HSE gives K2RbFrCl4 [P2/m, no. 10] (on the lattice of CsRbK2Cl4) a mean distance to the nearest neighbour of 3.231 Å and a mean distance from the Fr site to its 6 nearest neighbours of 3.450 Å.
r²SCAN gives Cu2HgSnSTe3 [Cm] (+3% uniaxial strain along [010], other dimensions held) a mean distance to the nearest neighbour of 2.506 Å, a shortest distance from Hg to its first shell of neighbours of 2.716 Å and a longest distance from Hg to its first shell of neighbours of 2.855 Å.
GGA-PBEsol gives VAlO3 [P63/mmc] (spins up-up-down-down) a mean distance to the nearest neighbour of 1.889 Å.
r²SCAN gives Co6MoTi [P-6m2, no. 187] (-3% biaxial strain in the (0001) plane, other dimensions held) a mean distance to the nearest neighbour of 2.377 Å, a shortest distance from Mo to its first shell of neighbours of 2.444 Å and a longest distance from Mo to its first shell of neighbours of 2.497 Å.
GGA-PBEsol predicts that HgSiSe [P3m1, no. 156] has a mean distance to the nearest neighbour of 2.626 Å, a lattice constant a of 3.670 Å and a mean distance from the Si site to its 6 nearest neighbours of 2.667 Å.
GGA-PBEsol predicts that NiAlAsSe [R3m] (on the lattice of ZnAlAsSe) has a mean distance to the nearest neighbour of 2.414 Å and a mean distance from the Ni site to its 4 nearest neighbours of 2.393 Å.
GGA-PBEsol gives Al5CoPt4 [P4/mmm, no. 123] (+1.5% shear strain between [001] and [100]) a mean distance to the nearest neighbour of 2.586 Å, a shortest distance from Pt to its first shell of neighbours of 2.616 Å and a longest distance from Pt to its first shell of neighbours of 3.083 Å.
r²SCAN predicts that AuIr3 [I4/mmm, no. 139] (on the lattice of Ir3Rh) has a mean distance to the nearest neighbour of 2.714 Å and a mean distance from the Au site to its 12 nearest neighbours of 2.715 Å.
r²SCAN gives AuIrBa2 [R3m, no. 160] (+2.4% biaxial strain in the (0001) plane, other dimensions held) a mean distance to the nearest neighbour of 3.038 Å, a shortest distance from Au to its first shell of neighbours of 2.717 Å and a longest distance from Au to its first shell of neighbours of 2.717 Å.
r²SCAN predicts that manganese aluminum (MnAl) [Pm-3m, no. 221] (+1% biaxial strain in the (110) plane, other dimensions held) has a mean distance to the nearest neighbour of 2.629 Å, a shortest distance from Mn to its first shell of neighbours of 2.629 Å and a longest distance from Mn to its first shell of neighbours of 2.647 Å.
HSE gives MoWO6 [R3m, no. 160] (-1.5% biaxial strain in the (0001) plane, other dimensions held) a mean distance to the nearest neighbour of 1.761 Å, a shortest distance from Mo to its first shell of neighbours of 1.751 Å and a longest distance from Mo to its first shell of neighbours of 1.751 Å.
r²SCAN predicts that Al5Ni4Ti [P4/mmm, no. 123] (+2% biaxial strain in the (001) plane, other dimensions held) has a mean distance to the nearest neighbour of 2.542 Å, a shortest distance from Al to its first shell of neighbours of 2.504 Å and a longest distance from Al to its first shell of neighbours of 2.512 Å.